{"formula": "trigonal Nb10Si6C", "sg": "P-31m, trigonal", "xc": "r2SCAN", "mean linear expansion coefficient α at 100 K [10⁻⁶/K]": 3.1, "mean linear expansion coefficient α at 200 K [10⁻⁶/K]": 5.4, "mean linear expansion coefficient α at 300 K [10⁻⁶/K]": 6.3, "mean linear expansion coefficient α at 400 K [10⁻⁶/K]": 6.7, "mean linear expansion coefficient α at 500 K [10⁻⁶/K]": 6.9, "mean linear expansion coefficient α at 700 K [10⁻⁶/K]": 7.1}
{"formula": "double perovskite Ba2ScTaO6", "sg": "Fm-3m", "case": "holes", "xc": "HSE06 + spin-orbit coupling", "Seebeck coefficient at 600 K and a carrier concentration of 1e+18 cm⁻³ [μV K⁻¹]": 815, "Seebeck coefficient at 600 K and a carrier concentration of 1e+19 cm⁻³ [μV K⁻¹]": 617, "Seebeck coefficient at 600 K and a carrier concentration of 1e+20 cm⁻³ [μV K⁻¹]": 419, "Seebeck coefficient at 600 K and a carrier concentration of 1e+21 cm⁻³ [μV K⁻¹]": 223}
{"formula": "luzonite-type In0.75Ga0.25As", "sg": "P-43m, cubic", "case": "electron transport", "xc": "HSE06 + spin-orbit coupling", "Seebeck coefficient at 900 K and a carrier concentration of 1e+18 cm⁻³ [μV K⁻¹]": -214, "Seebeck coefficient at 900 K and a carrier concentration of 1e+19 cm⁻³ [μV K⁻¹]": -104}
{"formula": "monoclinic potassium hydrogen carbonate", "sg": "P2_1/c, monoclinic", "xc": "r²SCAN+rVV10", "square root of the a-axis mean-square displacement of C at 298 K [Å]": 0.131, "rms displacement u_rms of C along [010] at T = 298 K [Å]": 0.124, "C c-axis RMS displacement at 298 K [Å]": 0.120, "square root of the a-axis mean-square displacement of O at 298 K [Å]": 0.170, "rms displacement u_rms of O along [010] at T = 298 K [Å]": 0.132, "O c-axis RMS displacement at 298 K [Å]": 0.130}
{"formula": "YCuSi", "sg": "P63/mmc", "xc": "r2SCAN", "pressure derivative of the highest mode frequency [cm-1/GPa]": 5.2, "mode Grüneisen parameter γ of the highest optical phonon": 1.52, "smallest Gruneisen parameter of phonon modes at 50 cm-1 and above": -2.5, "bulk modulus [GPa]": 97}
{"formula": "tetragonal Cu2MoSe4", "sg": "P-42m, tetragonal", "case": "at 300 K", "xc": "r²SCAN+rVV10", "median group velocity vg of the heat carriers in the direction of maximum thermal conductivity [km s⁻¹]": 1.5, "median relaxation time τ of the heat carriers in the direction of maximum thermal conductivity [ps]": 20}
{"formula": "Fe2WO6", "sg": "Pbcn", "xc": "HSE06", "high-frequency dielectric constant ε∞": 6.13, "refractive index": 2.48, "birefringence magnitude": 0.112, "reflectivity below the band gap": 0.180, "optical polarizability [Å³ per formula unit]": 14.4}
{"formula": "monoclinic Cu2HfSe3", "sg": "C2/m, monoclinic", "xc": "r2SCAN", "highest longitudinal-optic (LO) polar mode frequency [1/cm]": 249}